pair of bare Ru(0001) and, as its reference, amorphous HfO₂ with 6.7 OH/nm², initial uptake of HfI4 after the inhibitor acetylacetone (enol) (100 Pa; a full layer wherever it stays), precursor pressure of 10 Pa
functional: transition-state theory on rev-vdW-DF2//r2SCAN+rVV10 (no better than guessing on published processes)
remark: this method missed its lab check on sticking probabilities; first steps on ideal surfaces, not a film's selectivity; one patch of a glass that a learned potential made; this approach missed its lab check on selectivity; uptake on HfO2 is rough; uptake on Ru(0001) is rough
log10 uptake rate on Ru(0001) minus log10 uptake rate on HfO₂ at 150 °C: 13.3
log10 uptake rate on Ru(0001) minus log10 uptake rate on HfO₂ at 250 °C: 11.7